First-principles data

compound; space group; case; theory; remark; result; expt.
Ni23AsSi8; P4/mmm; -; PBEsol; -; density of states within about 0.4 eV of the Fermi energy 0.579 states/eV per atom; -
monoclinic Hf1 Se6 Ta1 Zr1; No. 8; -; HSE06+D3(BJ); -; volume 22.3 A^3/atom; -
monoclinic S3 Se4 Te1 Zn8; No. 6; neutral zinc vacancy (site 8 of 8), 32-atom supercell, elemental reference states; HSE06; doubtful: it includes the strain energy of another functional's geometry; E_f 3.86 eV; -
SrGaAlSe4; P4/nbm; (101) surface, 4.8 Å film; PBEsol; -; calculated Eg^dir 2.494 eV; -
Co21B6Ge2; Fm-3m; -; PBEsol; -; cell length a 10.30 angstrom; a = 10.499 Å (Cr23C6 type (tau))
tetragonal Al1 Ca1 Ir2 Zr1; No. 119; (100) surface, 6.3 Å thick film; PBEsol; -; surface formation energy 1.53 J m-2; -
trigonal Al2 Ni1 Ti1; No. 156; substitutional gold on the nickel site, 1 in every 9 substituted; PBEsol; -; density of states within about 0.4 eV of the Fermi energy 0.697 states/eV per atom; -
monoclinic Ca1 Mg8 Rh4; No. 12; neutral antisite magnesium on the rhodium sublattice, 26-site supercell; MS0; -; density of states within about 0.4 eV of the Fermi energy 0.418 states/eV per atom; -